Computed values

| compound | symmetry | system | method | remark | deformation energy (21% strain in shear) [meV atom⁻¹] | deformation energy (22.8% strain in shear) [meV atom⁻¹] | deformation energy (24.5% strain in shear) [meV atom⁻¹] | deformation energy (26.2% strain in shear) [meV atom⁻¹] | deformation energy (28% strain in shear) [meV atom⁻¹] |
|---|---|---|---|---|---|---|---|---|---|
| NZr | Fm$\bar{3}$m | sheared along [$\bar{1}$$\bar{1}$2] on (111), cell otherwise free to relax | r2SCAN | past the first instability in r2SCAN | 248.9 | 284.1 | 315.5 | 347.5 | 378.0 |